Simulation summary

Calculations on a sheet of ZrCl in P-3m1 (1 layer) with r²SCAN+D3(BJ) yield an average nearest-neighbor distance ⟨dNN⟩ of 2.634 angstrom, a separation of the outermost nuclei along the surface normal of 6.098 angstrom and a lattice parameter along the a axis of 3.334 angstrom.
With r2SCAN, we obtain for the BiK₂Na(101̄0) surface in P6₃/mmc (slab thickness = 14.8 Å) an average nearest-neighbor distance ⟨dNN⟩ of 3.315 angstrom, a separation of the film's two opposite outermost atomic planes of 13.72 angstrom and a minimum nearest-neighbour distance of 3.045 angstrom.
Calculations on the C₃GeSi₃Sn(010) surface in Amm2 (slab thickness = 17.2 Å) with r2SCAN yield an average nearest-neighbor distance ⟨dNN⟩ of 1.973 angstrom, a separation of the film's two opposite outermost atomic planes of 16.68 angstrom and a minimum nearest-neighbour distance of 1.833 angstrom.
Calculations on the (001) surface of K2Ag2GeS4 in Fddd (20.7 Å film) with HSE06 yield an average nearest-neighbor distance ⟨dNN⟩ of 2.499 angstrom, a separation of the film's two opposite outermost atomic planes of 18.62 angstrom and a minimum nearest-neighbour distance of 2.221 angstrom.
Calculations on the AsBe₂PSr(100) surface in I4mm (slab thickness = 7.4 Å) with r2SCAN yield an average nearest-neighbor distance ⟨dNN⟩ of 2.351 angstrom and a minimum nearest-neighbour distance of 2.119 angstrom.
With HSE06, we obtain for the Br₂CaClIn(100) surface in Cmcm (slab thickness = 8.5 Å) an average nearest-neighbor distance ⟨dNN⟩ of 2.805 angstrom, a separation of the film's two opposite outermost atomic planes of 7.203 angstrom and a minimum nearest-neighbour distance of 2.738 angstrom.
With PBEsol, we obtain for a (001) film of Nb2Ru (about 10 Å thick, with V for the outermost Nb) an average nearest-neighbor distance ⟨dNN⟩ of 2.623 angstrom, a separation of the outermost nuclei along the surface normal of 7.327 angstrom and a nearest-neighbor distance between a substituted site and the rest of the film of 2.556 angstrom.
Calculations on the CuScSrTe₃(010) surface in P2₁/m (slab thickness = 10.5 Å) with HSE06 yield an average nearest-neighbor distance ⟨dNN⟩ of 2.777 angstrom, a separation of the film's two opposite outermost atomic planes of 9.888 angstrom and a minimum nearest-neighbour distance of 2.537 angstrom.